* near-interfacial V_O defect with one N atom added, a-SiO₂ on a-InGaZnO₄, 1.3 Å deep in a-InGaZnO₄, measured from interface 1: HSE06 hybrid DFT (remark: one site in one model; a metastable level; this method missed its lab check) trap energy E_T − E_V for the +1/0 transition, with respect to the a-InGaZnO₄ valence band 1.27 eV
* copper substituting for gallium together with added hydrogen near the amorphous Al₂O₃/amorphous InGaZnO₄ interface, 1.9 Å deep in a-InGaZnO₄, measured from interface 1: HISS (remark: one site in one model; a metastable level in HSE06; includes a wider rearrangement of the stack; its depth differs with its charge; the same calculation in HSE06 missed its lab check) trap energy E_T − E_V for the +3/+2 transition, with respect to the a-InGaZnO₄ valence band 1.33 eV, trap energy E_T − E_V for the +2/+1 transition, with respect to the a-InGaZnO₄ valence band 1.71 eV
* oxygen interstitial close to the amorphous HfO₂/amorphous InGaZnO₄ interface, 0.5 Å into the amorphous HfO2 from interface 1, bonded to 1 Hf + 1 O + 1 Zn at charge 0, bonded to 1 Hf + 1 In + 1 Zn at charge -2: r2SCAN meta-GGA (remark: one site in one model; one charge is only metastable; its depth differs with its charge; the same calculation in HSE06 missed its lab check) trap energy E_T − E_V for the 0/-1 transition, with respect to the a-InGaZnO₄ valence band 1.53 eV